| compound | case | theory | remark | result |
|---|---|---|---|---|
| underdense amorphous InGaZnO₄ of density 4.75 g/cm³ | In atom (neighbours O at 2.16, 2.19, 2.19 and 2.29 Å; H at 1.72 Å; nearest metal Ga at 2.93 Å; 1.72 Å from the defect) at an O vacancy holding one H (charge -1; as H on metal; the missing O was bonded to 3 In; nearest metals In at 1.6 Å, In at 1.9 Å, In at 2.1 Å, Zn at 3.0 Å and Zn at 3.3 Å) | HSE06 ΔSCF on r2SCAN geometries | not checked against measurements; a learned potential made the glass; it may ionize in a larger cell; metals trap two of the electrons, and in HSE06 such forms are almost never as stable as charge +1; without the cell's charged background, about 0.2 eV higher per unit of positive charge | In 3d core-level binding energy shift relative to the In average in the defect-free film -0.46 eV |
| amorphous In-Ga-Zn-O (In:Ga:Zn = 2:1:2) | In atom (with a share of the trapped electrons; neighbours O at 2.14, 2.28 and 2.50 Å; nearest metal Zn at 2.94 Å; 2.51 Å from the defect) at an O vacancy holding one H (charge -1; as H on metal; the missing O was bonded to 1 In, 1 Ga and 1 Zn; nearest metals Ga at 1.8 Å, Zn at 2.0 Å, In at 2.5 Å, Zn at 3.0 Å and Zn at 3.3 Å) | HSE06 ΔSCF on r2SCAN geometries | not checked against measurements; a learned potential made the glass; it may ionize in a larger cell; metals trap two of the electrons, and in HSE06 such forms are almost never as stable as charge +1; includes a lasting rearrangement of the glass; without the cell's charged background, about 0.2 eV higher per unit of positive charge | In 3d core-level binding energy shift relative to the In average in the defect-free film -0.77 eV |
| amorphous In-Ga-Zn oxide (In:Ga:Zn = 1:2:1) | In atom (neighbours O at 2.06, 2.10, 2.11, 2.25 and 2.25 Å; nearest metal Zn at 3.14 Å), defect-free, quenched sample 3 | HSE06 ΔSCF on r2SCAN geometries | not checked against measurements; a learned potential made the glass | In 3d core-level binding energy shift relative to the In average in the defect-free film 0.00 eV |
| a-HfO₂/a-InGa₃Zn₂O₈ stack | In atom (bonded to 3 O at 2.08 to 2.16 Å and 1 N at 2.16 Å; bonded to the added N; 6.0 Å into the amorphous InGa3Zn2O8 from the interface) at an O vacancy with added N (charge -1; 6.2 Å into the amorphous InGa3Zn2O8 from the interface) in a stack | HSE06 ΔSCF | atoms' shifts narrowly missed their lab check; one small model of the interface; includes a wider rearrangement of the stack | In 3d binding energy shift relative to the average inside the defect-free amorphous InGa₃Zn₂O₈ -0.07 eV |
| amorphous In-Ga-Zn-O (In:Ga:Zn = 4:1:1) | In atom (neighbours O at 2.03, 2.06, 2.11, 2.18 and 2.28 Å; nearest metal Ga at 3.30 Å; 2.76 Å from the defect) at interstitial H (charge +1; as a hydroxyl; nearest metals In at 2.7 Å, Ga at 2.7 Å, In at 2.7 Å, In at 2.8 Å and In at 2.9 Å) | r2SCAN ΔSCF | not checked against measurements; a learned potential made the glass; without the cell's charged background, about 0.2 eV higher per unit of positive charge | In 3d core-level binding energy shift relative to the In average in the defect-free film 0.48 eV |
| amorphous In-Ga-Zn oxide (In:Ga:Zn = 1:3:2) | random atom, defect-free | r2SCAN ΔSCF | not checked against measurements; a learned potential made the glass | highest of 12 site-resolved indium 3d binding-energy shifts, with the indium mean in the defect-free film taken as zero 0.14 eV; 1-sigma scatter of the indium 3d core-electron binding energy shift (ΔCEBE) across 12 sites 0.23 eV; In 3d ⟨ΔEb⟩ over the 6 sites with bonds to 5 O (zero at the mean In binding energy of the film without defects) -0.13 eV; In 3d ⟨ΔEb⟩ over the 5 sites with bonds to 6 O (zero at the mean In binding energy of the film without defects) -0.29 eV; mean shift in O 1s core-electron binding energy (ΔCEBE) across 48 sites, measured from the oxygen average in the defect-free film 0.00 eV; shift in O 1s core-electron binding energy (ΔCEBE) from the O average of the film without defects, minimum of 48 sites -0.83 eV |
| amorphous HfO2 on amorphous In3GaZn2O8 | In atom (bonded to 5 O at 2.05 to 2.20 Å; 5.2 Å into the amorphous In3GaZn2O8 from the interface) in a stack | r2SCAN ΔSCF on HSE06 geometries | atoms' shifts narrowly missed their lab check; one small model of the interface | core-level shift (CLS) of In 3d from its mean binding energy at interior sites of the amorphous In₃GaZn₂O₈ -0.10 eV |
| amorphous In-Ga-Zn-O (In:Ga:Zn = 2:1:1) | In atom (with a share of the trapped electrons; neighbours O at 2.12, 2.20, 2.27, 2.31 and 2.48 Å; nearest metal In at 2.91 Å; 4.33 Å from the defect) at interstitial H (charge -1; as a hydroxyl; nearest metals Zn at 2.1 Å, Zn at 2.3 Å, Ga at 2.3 Å, In at 2.7 Å and In at 3.0 Å) | r2SCAN ΔSCF | not checked against measurements; a learned potential made the glass; it may ionize in a larger cell; metals trap two of the electrons, and in HSE06 such forms are almost never as stable as charge +1; without the cell's charged background, about 0.2 eV higher per unit of positive charge | In 3d core-level binding energy shift relative to the In average in the defect-free film -0.96 eV |
| amorphous In-Ga-Zn-O (In:Ga:Zn = 2:2:1) | In atom (with a share of the trapped electrons; neighbours O at 2.17, 2.18, 2.20 and 2.25 Å; nearest metal Ga at 2.64 Å; 2.79 Å from the defect) at interstitial H (charge -1; as a hydroxyl; nearest metals Ga at 2.7 Å, In at 2.7 Å, In at 2.8 Å, In at 2.9 Å and In at 3.1 Å) | LAK ΔSCF on r2SCAN geometries | not checked against measurements; a learned potential made the glass; metals trap two of the electrons, and in HSE06 such forms are almost never as stable as charge +1; without the cell's charged background, about 0.2 eV higher per unit of positive charge | In 3d core-level binding energy shift relative to the In average in the defect-free film -0.54 eV |
| amorphous In-Zn oxide (In:Zn = 1:1) | In atom (with a share of the trapped electrons; neighbours O at 2.10, 2.20, 2.27 and 2.43 Å; nearest metal Zn at 2.65 Å; 2.84 Å from the defect) at interstitial H (charge -1; as a hydroxyl; nearest metals Zn at 2.3 Å, In at 2.5 Å, In at 2.6 Å, In at 2.8 Å and In at 2.8 Å) | LAK ΔSCF on r2SCAN geometries | not checked against measurements; a learned potential made the glass; metals trap two of the electrons, and in HSE06 such forms are almost never as stable as charge +1; includes a lasting rearrangement of the glass; without the cell's charged background, about 0.2 eV higher per unit of positive charge | In 3d core-level binding energy shift relative to the In average in the defect-free film -0.25 eV |
| amorphous In-Ga-Zn-O (In:Ga:Zn = 3:1:2) | In atom (neighbours O at 2.02, 2.07, 2.08, 2.22 and 2.33 Å; nearest metal Zn at 2.99 Å; 2.72 Å from the defect) at interstitial H (charge +1; as a hydroxyl; nearest metals In at 2.6 Å, In at 2.7 Å, In at 2.7 Å, Zn at 2.9 Å and Ga at 3.0 Å) | r2SCAN ΔSCF | not checked against measurements; a learned potential made the glass; the structure isn't a minimum in HSE06; without the cell's charged background, about 0.2 eV higher per unit of positive charge | In 3d core-level binding energy shift relative to the In average in the defect-free film 0.01 eV |
| amorphous In-Ga-Zn-O (In:Ga:Zn = 2:1:3) | In atom (with a share of the trapped electrons; neighbours O at 2.09, 2.16, 2.29 and 2.58 Å; nearest metal In at 2.76 Å; 2.74 Å from the defect) at an O vacancy holding one H (charge -1; as H on metal; the missing O was bonded to 1 In and 2 Zn; nearest metals Zn at 1.9 Å, Zn at 2.2 Å, In at 2.4 Å, In at 2.8 Å and Zn at 3.1 Å) | r2SCAN ΔSCF | not checked against measurements; a learned potential made the glass; it may ionize in a larger cell; metals trap two of the electrons, and in HSE06 such forms are almost never as stable as charge +1; without the cell's charged background, about 0.2 eV higher per unit of positive charge | In 3d core-level binding energy shift relative to the In average in the defect-free film -0.27 eV |
| amorphous In-Ga-Zn-O (In:Ga:Zn = 4:2:3) | In atom (with a share of the trapped electrons; neighbours O at 2.12, 2.13, 2.13 and 2.14 Å; nearest metal In at 2.89 Å; 2.88 Å from the defect) at interstitial H (charge -1; as a hydroxyl; nearest metals Zn at 2.4 Å, Zn at 2.4 Å, Ga at 2.5 Å, Zn at 2.6 Å and Ga at 2.8 Å) | HSE06 ΔSCF on r2SCAN geometries | not checked against measurements; a learned potential made the glass; it may ionize in a larger cell; metals trap two of the electrons, and in HSE06 such forms are almost never as stable as charge +1; without the cell's charged background, about 0.2 eV higher per unit of positive charge | In 3d core-level binding energy shift relative to the In average in the defect-free film -0.53 eV |
| amorphous In-Ga-Zn-O (In:Ga:Zn = 3:2:1) | In atom (with a share of the trapped electrons; neighbours O at 2.07, 2.18, 2.22, 2.31 and 2.48 Å; nearest metal In at 2.87 Å; 4.16 Å from the defect) at interstitial H (charge -1; as a hydroxyl; nearest metals Zn at 2.5 Å, Ga at 2.5 Å, In at 2.7 Å, In at 2.8 Å and Ga at 3.0 Å) | r2SCAN ΔSCF | not checked against measurements; a learned potential made the glass; metals trap two of the electrons, and in HSE06 such forms are almost never as stable as charge +1; without the cell's charged background, about 0.2 eV higher per unit of positive charge | In 3d core-level binding energy shift relative to the In average in the defect-free film -0.16 eV |
| amorphous In-Ga-Zn-O (In:Ga:Zn = 10:1:1) | In atom (with a share of the trapped electrons; neighbours O at 2.20, 2.20, 2.25 and 2.31 Å; nearest metal In at 2.99 Å; 1.68 Å from the defect) at an O vacancy (charge 0; the missing O was bonded to 3 In; nearest metals In at 1.7 Å, In at 2.1 Å, In at 2.1 Å, In at 3.1 Å and In at 3.6 Å) | LAK ΔSCF on r2SCAN geometries | not checked against measurements; a learned potential made the glass | In 3d core-level binding energy shift relative to the In average in the defect-free film -0.11 eV |
| bixbyite indium sesquioxide | indium-site vacancy, charge -3, on the In site with 6 O at 2.18 Å, atom: In with 6 O at 2.08 to 2.31 Å, 3.3 Å from the defect | r2SCAN ΔSCF | such values missed their lab check, which had only other elements | In 3d binding energy shift with respect to the corresponding site in the pristine bulk -1.27 eV; In 3d core-level binding energy shift relative to the average over In sites in the perfect crystal -1.25 eV; initial-state component of the indium 3d XPS chemical shift, referenced to the same crystallographic site in the defect-free host -1.27 eV; ΔEB(In 3d) due to final-state effects (vs. the same site in the pristine host) 0.00 eV |